DFT results

AlCd2BiCl4 (I4_1/amd) was studied in r2SCAN meta-GGA, where its calculated minimum vertical gap between the valence and conduction bands equals 1.11 eV.

TiAlO3 (C2) was studied in r2SCAN+U, where its bulk modulus equals 222 GPa.

Within r2SCAN meta-GGA, InBeCdAgTe4 (I-4) is found to have an elastic shear modulus of 18 GPa and an elastic modulus of 48 GPa.

GaHg2AgS4 (I-42m) was studied in r2SCAN meta-GGA, where its volumetric mass density equals 6.19 g/cm3, its energy above the convex hull of competing phases equals 18 meV/atom and its cohesive energy (E_coh) equals 2.73 eV per atom.

a (11-1)-oriented lithium aluminum tetrafluoride surface (P2_1/c) was studied in r2SCAN+rVV10, where its surface energy σ equals 0.75 J/m².

Within PBE0, cubic SrHfO3 (Pm-3m) is found to have a net magnetic moment μ of 0.00 μ_B/atom.

ZrSeS2 (P2_1/m) was studied in r2SCAN+rVV10, where its bulk modulus equals 42 GPa.

Ga3In2O7 (R-3m) was studied in r2SCAN meta-GGA, where its calculated minimum vertical gap between the valence and conduction bands equals 1.04 eV.